DFT results

LAK ΔSCF on r2SCAN geometries gives an O atom (of a hydroxyl; neighbours Ga at 1.83 Å (which has 4 O), Zn at 1.97 Å (4 O); H at 1.003 Å; 1.0 Å from the defect) at interstitial H (charge -1; as a hydroxyl; nearest metals Zn at 2.4 Å, Ga at 2.5 Å, Ga at 2.5 Å, In at 2.7 Å and Zn at 3.2 Å) in amorphous InGaZnO4 (a-InGaZnO4) (remark: a learned potential made the glass; metals trap two of the electrons, and in HSE06 such forms are almost never as stable as charge +1; includes a lasting rearrangement of the glass; without the cell's charged background, about 0.2 eV higher per unit of positive charge) an O 1s chemical shift in binding energy, referenced to the average of all O sites in the defect-free film of 1.13 eV. PBEsol ΔSCF on r2SCAN geometries gives an O atom (bonded to 1 Ti at 1.98 Å and 2 Hf at 2.05 to 2.20 Å; 2.0 Å into the monoclinic HfO2(010) from the electrode's outer plane) in a stack of monoclinic HfO2(010) between TiN(001) electrodes with 3.7 more O per nm² (remark: atoms' shifts narrowly missed their lab check; one small model of the interface; the shift's zero is unsure by a few tenths of an eV) an O 1s CLS vs. mean BE in m-HfO2(010) at 3–5.5 Å from the metal of -0.47 eV, an oxygen 1s chemical shift excluding final-state screening, referred to the average photoemission line in monoclinic-phase HfO2(010) between 3 and 5.5 Å from the metal of 0.02 eV and a contribution of final-state effects to the oxygen 1s core-level shift, measured from the mean line of atoms lying 3 to 5.5 Å from the metal in monoclinic HfO2(010) of -0.49 eV. r2SCAN ΔSCF on r2SCAN+rVV10 geometries predicts that an O atom (bonded to H and C; donating an H bond to O) of intact adsorbed acetic acid on amorphous HfO2 with 6.7 OH groups/nm² (coverage 0.84 per nm²) (remark: not checked against measurements; one small patch, and a learned potential made the glass) has a BE(O 1s) − BE(O 1s of O bonded to H and C in gaseous AcOH) of -1.89 eV, an initial-state part of the O 1s shift (relative to O bonded to H and C in gaseous AcOH) of -0.05 eV and a final-state (screening) part of the O 1s shift (relative to O bonded to H and C in gaseous AcOH) of -1.84 eV. r2SCAN ΔSCF gives a complex of a native oxygen interstitial and a native oxygen interstitial in alpha-quartz SiO2 (P3_221, #154) (charge -2, atom: O with 1 O at 1.48 Å and 1 Si at 1.76 Å, part of the defect) (remark: such values missed their lab check) an O 1s core-electron binding energy shift (ΔCEBE) relative to the pristine lattice of -3.10 eV, an O 1s initial-state CLS vs. defect-free bulk of -2.46 eV and a core-hole screening component of the oxygen 1s XPS chemical shift vs. the defect-free crystal of -0.64 eV. HSE06 ΔSCF on r2SCAN geometries predicts that a complex of carbon incorporated on the aluminum sublattice and carbon incorporated on the aluminum sublattice in alpha-Al2O3 (charge +2, atom: O with 1 C at 1.27 Å and 2 Al at 1.96 to 2.21 Å, 1.3 Å from the defect) (remark: such values missed their lab check) has an O 1s core-electron binding energy shift (ΔCEBE) relative to the pristine lattice of 2.77 eV. PBEsol ΔSCF on r2SCAN geometries predicts that an O atom (bonded to 1 Ti at 1.98 Å and 2 Zr at 2.04 to 2.17 Å; 2.5 Å from the defect's centre; 1.9 Å into the monoclinic ZrO2(010) from the electrode's outer plane) at an O vacancy (2.0 Å into the monoclinic ZrO2(010) from the electrode's outer plane) in a stack of monoclinic ZrO2(010) between TiN(001) electrodes with 5.5 more O per nm² (remark: atoms' shifts narrowly missed their lab check; one small model of the interface; includes a wider rearrangement of the stack; atoms move off their sites; the defect has rebonded away from its first site; the shift's zero is unsure by a few tenths of an eV) has a BE(O 1s) − mean BE(O 1s in defect-free monoclinic ZrO2(010), 3–5.5 Å from the metal) of -0.14 eV, an initial-state term of ΔE_B(O 1s) relative to the mean E_B at 3–5.5 Å from the metal in defect-free monoclinic ZrO2(010) of 0.14 eV and a final-state term of ΔE_B(O 1s) relative to the mean E_B at 3–5.5 Å from the metal in defect-free monoclinic ZrO2(010) of -0.28 eV. HSE06 ΔSCF on r2SCAN geometries gives a complex of zinc incorporated on the tin sublattice and a hydrogen interstitial defect in tetragonal rutile SnO2 (charge -1, atom: O with 2 Sn at 2.00 to 2.01 Å and 1 Zn at 2.14 Å, 2.1 Å from the defect) (remark: such values missed their lab check) an O 1s core-electron binding energy shift (ΔCEBE) relative to the pristine lattice of -1.25 eV. PBEsol ΔSCF on r2SCAN+rVV10 geometries predicts that an O atom (in CO; bonded to C) of reacted CO (inserted into a surface Si-Si bond) on dimerized Si(100) (2×1) fully covered by OH/H pairs, one per dimer, with the OH groups in line along one side of the row (coverage 0.85 per nm²) (remark: not checked against measurements; other products may be lower; less sure, as electrons probably drifted into a level that the hole pulls down) has a ΔE_B(O 1s) relative to C-bonded O in CO gas of -7.37 eV. HSE06 ΔSCF gives an O atom (bonded to 1 Si at 1.53 Å; 0.0 Å from the defect's centre; 7.5 Å into the amorphous SiO2 from the interface) at an O dangling bond (backed by one Si) (charge -1; 7.5 Å into the amorphous SiO2 from the interface) in a stack of SiO2 on Si(001) (model 4) (remark: atoms' shifts narrowly missed their lab check; one small model of the interface) an O 1s binding energy shift relative to the average inside the defect-free amorphous SiO2 of -5.45 eV. r2SCAN ΔSCF gives an O atom (neighbours Ga at 1.88 Å (which has 5 O), Ga at 1.92 Å (5 O), Ga at 1.96 Å (5 O)) in amorphous Ga2O3 (a-Ga2O3) (defect-free, quenched sample 4) (remark: not checked against measurements; a learned potential made the glass) an O 1s chemical shift in binding energy, referenced to the average of all O sites in the defect-free film of -0.43 eV.